compound; system; method; result
AlN; beryllium–vacancy complex (Be_{Al}–V_{N}), charge +1, spin 1/2, about Cs symmetry, nucleus: Al with 4 N at 1.88 to 1.91 Å, 3.11 Å from the atom with the most spin; PBEsol on HSE06 geometries; "²⁷Al nuclear quadrupole coupling constant (NQCC) -2.62 MHz; site spin magnetisation (Voronoi-cell integration) 0.006 electrons"
alpha-Al₂O₃; calcium–germanium complex (Ca_{Al}–Ge_{Al}), charge +1, spin 1/2, about C1 symmetry, nucleus: Al with 6 O at 1.80 to 2.18 Å, 2.18 Å from the atom with the most spin; HSE; "²⁷Al nuclear quadrupole coupling constant (NQCC) -6.83 MHz; quadrupole asymmetry parameter 0.82; site spin magnetisation (Voronoi-cell integration) -0.007 electrons; net s-electron spin within the atom's projector augmented-wave sphere -0.003 electrons; net p-electron spin within the atom's projector augmented-wave sphere -0.004 electrons; d-projected spin magnetization within the atom's PAW sphere -0.001 electrons"